DFT results

PET-OMAD-S (machine-learned potential) gives Ag3NbTe2S2 [#35] a shear modulus (VRH average) of 12.89 GPa, a VRH-averaged elastic modulus E of 33.26 GPa, a frequency of the highest optical mode at Γ in the computed cell of 388.2 cm^-1, a Poisson's ratio (Voigt–Reuss–Hill average) of 0.290, a longitudinal wave velocity of the polycrystalline aggregate of 2.852 km s⁻¹ and a transverse wave speed c_T in a polycrystalline solid of 1.550 km s⁻¹.